Within r²SCAN, La$_{5}$Pd (Cmmm) is found to have a heat of formation of -0.2 eV per atom.
Hf$_{5}$Ir$_{3}$ (P6$_{1}$22) was studied in r²SCAN, where its heat of formation equals -0.9 eV per atom.
Sc3Rh2Ge4 (C2/m) was studied in r²SCAN, where its heat of formation equals -0.9 eV per atom.
Cu$_{2}$RhF$_{6}$ (Pnnm) was studied in r²SCAN, where its heat of formation equals -1.7 eV per atom.
Within r²SCAN+rVV10, Y$_{4}$PdTe$_{2}$Se (P2/m) is found to have a heat of formation of -1.5 eV per atom.
BaCaPdSi3 (barium calcium palladium silicide) (Fmmm) was studied in r²SCAN, where its heat of formation equals -0.7 eV per atom.
Within r²SCAN, La$_{3}$NiIn$_{5}$ (P$\bar{6}$2m) is found to have a heat of formation of -0.6 eV per atom.
Within r²SCAN+rVV10, BaAg$_{8}$Te$_{6}$ (R$\bar{3}$) is found to have a heat of formation of -0.3 eV per atom.
Within r²SCAN+U, K$_{3}$PuV$_{2}$O$_{8}$ (C2/m) is found to have a heat of formation of -2.7 eV per atom.
Y$_{2}$Rh$_{3}$IrSi$_{4}$ (P$\bar{4}$m2) was studied in r²SCAN, where its heat of formation equals -1.1 eV per atom.
La$_{3}$Zn$_{2}$In$_{3}$ (Cmcm) was studied in r²SCAN, where its heat of formation equals -0.6 eV per atom.
Within r²SCAN+rVV10, PtSn(NH3)4Cl6 (Cmce) is found to have a heat of formation of -0.7 eV per atom.
Cr$_{4}$VTe$_{8}$ (P$\bar{3}$m1) was studied in r²SCAN+rVV10, where its heat of formation equals -0.4 eV per atom.
Within r²SCAN, HfPdZn (P4/mmm) is found to have a heat of formation of -0.5 eV per atom.
C30H46 (P-1) was studied in r²SCAN+rVV10, where its heat of formation equals -0.1 eV per atom.
Within r²SCAN+rVV10, C$_{13}$H$_{13}$N$_{5}$O$_{6}$ (P$\bar{1}$) is found to have a heat of formation of -0.2 eV per atom.
Within r²SCAN, Ta2NbPd (P4/mmm) is found to have a heat of formation of -0.1 eV per atom.
Sr$_{2}$NiOsO$_{6}$ (R$\bar{3}$) was studied in r²SCAN+U, where its heat of formation equals -2.2 eV per atom.
NaPbCrCl$_{6}$ (P$\bar{3}$1c) was studied in r²SCAN+U+rVV10, where its heat of formation equals -1.5 eV per atom.
SrUZrS$_{6}$ (P$\bar{3}$1c) was studied in r²SCAN+rVV10, where its heat of formation equals -1.7 eV per atom.
WRuIr$_{2}$ (Ama2) was studied in r²SCAN, where its heat of formation equals -0.3 eV per atom.
BiRhTe (Pmn2$_{1}$) was studied in r²SCAN, where its heat of formation equals -0.4 eV per atom.
Within r²SCAN, Ba$_{3}$MgPt$_{2}$O$_{9}$ (P$\bar{3}$m1) is found to have a heat of formation of -1.9 eV per atom.
C$_{9}$H$_{14}$GdN$_{3}$O$_{10}$ (P$\bar{1}$) was studied in r²SCAN+rVV10, where its heat of formation equals -0.9 eV per atom.
Sc$_{5}$CSe$_{4}$ (I4/m) was studied in r²SCAN, where its heat of formation equals -1.6 eV per atom.
Within r²SCAN, CaTaVIr2 (I-4m2) is found to have a heat of formation of -0.5 eV per atom.
Within r²SCAN, ScHf$_{5}$Zr$_{3}$ (P6$_{3}$/mcm) is found to have a heat of formation of 0.0 eV per atom.
Sc$_{4}$CoNi$_{3}$ (P4/mmm) was studied in r²SCAN, where its heat of formation equals -0.4 eV per atom.
Ag$_{5}$ZnGa (P4/mmm) was studied in r²SCAN, where its heat of formation equals 0.1 eV per atom.
C4H8CuO6 (P-1) was studied in r²SCAN+rVV10, where its heat of formation equals -0.8 eV per atom.
Ba$_{2}$Pd$_{4}$GaSn$_{3}$ (P$\bar{4}$m2) was studied in r²SCAN, where its heat of formation equals -0.7 eV per atom.
La$_{2}$Rh$_{4}$AuAs$_{3}$ (P$\bar{4}$m2) was studied in r²SCAN, where its heat of formation equals -0.9 eV per atom.